Computed values

With HSE06, we obtain for SrHfN2O8 [P-3] a calculated smallest direct gap of 5.835 eV and a median energy of the optical transitions of 11.47 eV.

Calculations on monoclinic Fe1 Sb1 Se1 [P21/c, No. 14] ((001)-plane biaxial strain: +2.4%) with HSE06 yield a calculated band gap of 1.17 eV.